First-principles data

Task: estimate the WC result for ZnY3N [P4/mmm].
Answer: near-Fermi-level density of states (DOS, window half-width ≈ 0.4 eV) 0.872 states/eV per atom

Q: What does WC give for Ni2W [Cmcm]?
A: The near-Fermi-level density of states (DOS, window half-width ≈ 0.4 eV) is 0.696 states/eV per atom.

Q: What does DFT (PBEsol) give for WIr2Pt2 [P4/m] (1 + 1 superlattice)?
A: The near-Fermi-level density of states (DOS, window half-width ≈ 0.4 eV) is 0.980 states/eV per atom.

Task: estimate the SCAN+rVV10 result for ordered Zn0.5Hg0.5AsP [R3m] (2/2 SL).
Answer: near-Fermi-level density of states (DOS, window half-width ≈ 0.4 eV) 0.254 states/eV per atom

Task: estimate the BLYP result for GaAlCo2Ir2FeHf [P-4m2] (1/1 SL).
Answer: near-Fermi-level density of states (DOS, window half-width ≈ 0.4 eV) 0.685 states/eV per atom, degree of spin polarisation around EF -38.19 % and highest spin moment of any atom 2.877 Bohr magnetons

Task: estimate the revTPSS result for hcp Ta [P63/mmc].
Answer: near-Fermi-level density of states (DOS, window half-width ≈ 0.4 eV) 1.318 states/eV per atom

Q: What does r2SCAN meta-GGA give for InPd2Cu2Li [P-4m2] (2/2 SL)?
A: The near-Fermi-level density of states (DOS, window half-width ≈ 0.4 eV) is 0.353 states/eV per atom.

Q: What does r2SCAN meta-GGA give for AlZr2HfN [Cmcm]?
A: The near-Fermi-level density of states (DOS, window half-width ≈ 0.4 eV) is 0.518 states/eV per atom.

Q: What does r2SCAN-L give for Ir3SiGe [P2/m] (1 + 1 superlattice)?
A: The near-Fermi-level density of states (DOS, window half-width ≈ 0.4 eV) is 0.239 states/eV per atom.

Q: What does WC give for IrGe [P6_3/mmc]?
A: The near-Fermi-level density of states (DOS, window half-width ≈ 0.4 eV) is 0.363 states/eV per atom.

Q: What does DFT-LDA give for MoCrB [P4/mbm] (1/1 SL)?
A: The near-Fermi-level density of states (DOS, window half-width ≈ 0.4 eV) is 0.767 states/eV per atom.

Q: What does AM05 give for Ru2PtNiBa2Ge4 [P-4m2] (1/1 SL)?
A: The near-Fermi-level density of states (DOS, window half-width ≈ 0.4 eV) is 0.416 states/eV per atom.

Q: What does r2SCAN meta-GGA give for AlCoFe2Sc2 [C2/m]?
A: The near-Fermi-level density of states (DOS, window half-width ≈ 0.4 eV) is 0.654 states/eV per atom, the degree of spin polarisation around EF is -16.81 % and the highest spin moment of any atom is 2.204 Bohr magnetons.

Q: What does r2SCAN meta-GGA give for GaPd2Ca2 [Fdd2]?
A: The near-Fermi-level density of states (DOS, window half-width ≈ 0.4 eV) is 0.433 states/eV per atom.

Task: estimate the r2SCAN meta-GGA result for Ag2AuPt [P-3m1] (3/3 SL).
Answer: near-Fermi-level density of states (DOS, window half-width ≈ 0.4 eV) 0.337 states/eV per atom

Task: estimate the WC result for Ru2MoTaSi2 [Pmm2] (1/1 SL).
Answer: near-Fermi-level density of states (DOS, window half-width ≈ 0.4 eV) 0.509 states/eV per atom